With r2SCAN meta-GGA, we obtain for GaFeNb (Imma) an average Bader volume of Nb of 15.8 Å3, an average Bader volume of Fe of 13.1 Å3 and an average Bader volume of Ga of 14.3 Å3.

Calculations on GaCu2SmSr2O7 (Ima2) with r2SCAN+U yield an average Bader volume of Sr of 16.4 Å3, an average Bader volume of Sm of 14.3 Å3, an average Bader volume of Cu of 9.8 Å3, an average Bader volume of Ga of 9.6 Å3 and an average Bader volume of O of 13.6 Å3.

Calculations on Co2HgCsBr8 (R-3) with r2SCAN+U+rVV10 yield an average Bader volume of Cs of 37.6 Å3, an average Bader volume of Hg of 20.7 Å3, an average Bader volume of Co of 13.6 Å3 and an average Bader volume of Br of 35.2 Å3.

Calculations on Ru6WV5 (P2/m) with r2SCAN meta-GGA yield an average Bader volume of V of 9.4 Å3, an average Bader volume of W of 14.7 Å3 and an average Bader volume of Ru of 17.1 Å3.

With r2SCAN meta-GGA, we obtain for Tc2LaBa3O9 (P6_3/mmc) an average Bader volume of Ba of 23.7 Å3, an average Bader volume of La of 17.7 Å3, an average Bader volume of Tc of 9.7 Å3 and an average Bader volume of O of 13.9 Å3.

Calculations on BiGa5 (Cmmm) with r2SCAN meta-GGA yield an average Bader volume of Ga of 19.5 Å3 and an average Bader volume of Bi of 28.7 Å3.

Calculations on InPdMg (I4mm) with r2SCAN meta-GGA yield an average Bader volume of Mg of 5.9 Å3, an average Bader volume of Pd of 24.5 Å3 and an average Bader volume of In of 23.6 Å3.

Calculations on Y2ZnGe2 (C2/m) with r2SCAN meta-GGA yield an average Bader volume of Y of 17.1 Å3, an average Bader volume of Zn of 17.4 Å3 and an average Bader volume of Ge of 26.7 Å3.